Q: What does GGA-PBEsol give for the (100) surface of La3Pd2Si2N3 (space group I4/mmm) (5.8 Å film)?
A: The γ<sub>surf</sub> is 1.42 J/m^2.

Task: estimate the DFT-LDA result for monoclinic Cd<sub>6</sub>ZnSe<sub>3</sub>Te<sub>4</sub> (space group Cm, no. 8) (remark: doubtful: it includes the strain energy of another functional's geometry).
Answer: formation energy from the elements -0.36 eV/atom

Task: estimate the r²SCAN+D3(BJ) result for a ruthenium-on-scandium substitution in wolframite-type scandium niobate (space group P2/c, no. 13) (substituted fraction x = 1/4).
Answer: total spin magnetic moment of the cell 1 Bohr magnetons and max. atomic spin moment m<sub>s</sub> 0.704 Bohr magnetons

Q: What does DFT-LDA give for the (100) facet of orthorhombic SrNi<sub>2</sub>Si (space group Pmmn, no. 59) (film thickness 7.9 Å) (remark: doubtful: it includes the strain energy of another functional's geometry)?
A: The γ<sub>surf</sub> is 1.51 J/m^2.

Task: estimate the r²SCAN+D3(BJ) result for trigonal Ta<sub>2</sub>CSeTe (space group P3m1, no. 156).
Answer: DOS within ~0.2 eV of E<sub>F</sub> 0.194 states/eV per atom

Q: What does r²SCAN+D4 give for the (001) facet of orthorhombic Sr<sub>3</sub>In<sub>2</sub>P<sub>4</sub> (space group Pnnm, no. 58) (film thickness 4.3 Å)?
A: The CBM depth below vacuum is 2.64 eV.

Task: estimate the GGA-PBEsol result for orthorhombic BaAgZn<sub>2</sub>Pb (space group Imm2, no. 44).
Answer: mean atomic volume 24.4 Å^3/atom

Task: estimate the r²SCAN result for NiAg3Al (space group Cm).
Answer: a 4.891 Å, lattice parameter b 2.848 Å, c 11.26 Å, density 8.753 g/cm3, mean NN distance 2.712 Å and Ag–neighbour distance averaged over the 12 closest atoms 2.815 Å